W(110), with half a layer of O in threefold hollows (2×1), reaction aniline → NHPh* + H* (by N-H scission, on the surface's metal atoms), 1.13 nm² cell
functional: optB88-vdW//r2SCAN+rVV10
remark: r2SCAN+rVV10 missed its lab check on barriers
activation barrier relative to the adsorbed state: 1.18 eV
E_TS relative to the separated reactants: -0.12 eV

amorphous SiBCN with 8% H (modelled as Si28B24N54C8H10), reaction Si-C + H2 → Si-H + H-C of one molecule with one Si-C bond, at one 1.9 Å bond picked as typical, with the attacked Si bonded to 3 N and 1 C, and the leaving C to 2 B and 2 Si at angles of 99°, 107° and 119° to the bond
functional: transition-state theory on r2SCAN+rVV10
remark: not checked against measurements; the glass is a bond-switching model; other bonds change too; this glass's gap and easiest reactions may be those of defects; may be several orders of magnitude too high; no tunnelling or back reaction
log10 rate coefficient (s⁻¹, molecule already at the bond, 25 °C): -50.8
reaction rate per bond at 25 °C in equilibrium with a gas reservoir at 1 bar (log10 of the value in s⁻¹): -52.4

single Mo adatom on the Cu(100) surface whose outermost layer is one-quarter Mn
functional: r2SCAN+rVV10
remark: not checked against measurements; functionals disagree on its spin; the added element's arrangement is assumed
E_exch, barrier for swapping with a top-layer atom: 0.821 eV

GaAs (F-43m) with Bi on 3.12% of the As sites (6.9×10²⁰ cm⁻³), periodic array of neutral dopants, at the undoped r2SCAN lattice
functional: r²SCAN
remark: not checked against measurements
calculated change in E_g due only to the lattice strain from the dopants: -0.089 eV

OH-terminated α-cristobalite SiO2(101), 4.9 single SiOH/nm², reaction O-H* + Si(OEt)4 → O-Si(OEt)3* + EtOH (first ligand exchange), 1.63 nm² surface cell
functional: HSE06-D3(BJ)//r2SCAN+rVV10
remark: r2SCAN+rVV10 missed its lab check on barriers
E_a from the adsorbed state: 1.36 eV
E_TS relative to separated reactants: 0.00 eV
ΔE‡_rev (adsorbed products): 1.52 eV

hydroxylated α-Al2O3(0001), with 15.3 bridging OH per nm², reaction O-H* + MoF6 → O-MoF5* + HF (first ligand exchange), 1.37 nm² cell
functional: r2SCAN+rVV10
d(Mo-O) of the new bond, product: 1.76 Å

NH2/NH3-terminated AlN(0001), with NH2 on 3/4 and NH3 on 1/4 of the topmost Al atoms, reaction Hacac → C5H7O2* + H* (Hacac = acetylacetone (enol)), 1.00 nm² supercell
functional: optB88-vdW//r2SCAN+rVV10
remark: r2SCAN+rVV10 missed its lab check on barriers; from a constrained structure, not a true saddle; the polar slab has an unscreened field
activation barrier relative to the adsorbed state: 0.58 eV
E_TS relative to the separated reactants: -0.13 eV

an interstitial O at the 180° domain wall on (010) in polar orthorhombic (Pca21) HfO2, with the tetragonal pattern kept and the polar layers in register, charge -2, defect at (0, 0, 0.5) of the non-polar parent's cell, one defect per 53 Å² of wall
functional: HSE06 on r2SCAN+rVV10 geometries
remark: not checked against measurements; the defect partly reverses its neighbours; the defect changes its form as the wall passes; a layer can be half reversed, so the wall's places are only nominal; the extra O can hold its layer partly reversed; the wall slides freely from some places; uncorrected for its images' field, which can attract the wall
energy of attraction between the defect and the domain wall (negative if they repel): 0.154 eV

Al(CH3)F2(ads) on NiAl(110) with Al/Ni termination
functional: detailed balance with unit sticking on RPBE//rev-vdW-DF2
remark: the same calculation in rev-vdW-DF2 missed its lab check on binding energies
log10(k_des/s⁻¹) at 200 °C: 7.7
log10(k_des/s⁻¹) at 300 °C: 9.3
log10(k_des/s⁻¹) at 400 °C: 10.5

B4 GaN with 4.17% P occupancy of the anion site, fully relaxed Ga48P2N46 supercell
functional: r²SCAN
remark: not checked against measurements
static dielectric constant in the c-plane, strain-clamped: 9.93
low-frequency dielectric constant for E ∥ c, clamped cell: 11.09

an O vacancy near the interface of amorphous HfO2 on amorphous In2O3, 1.6 Å into the amorphous In2O3 from interface 2, at a site bonded to 4 In, Fermi level at the VBM of amorphous In2O3, against O2 molecules
functional: HISS
remark: one site in one model; a nearby site is lower; a lower state of another sort isn't counted; not converged with the cell's size; a lower structure may be missing; not checked against measurements
formation energy of the +2 charge state: -3.26 eV

Hf2Si2O5N2 (amorphous), reaction Hf-N + H2O → Hf-OH + H-N of one molecule with one Hf-N bond, at one 2.08 Å bond picked for a low transition state and for a low product, with the attacked Hf bonded to 3 N and 2 O, and the leaving N to 1 Si and 2 Hf at angles of 97° and 117° to the bond
functional: r2SCAN+rVV10
remark: a learned potential made the glass; the attacked bond doesn't fully break
calculated zone-center band gap of the transition-state supercell: 3.00 eV
calculated Γ-point electronic gap of the cell in the reaction's final state: 2.87 eV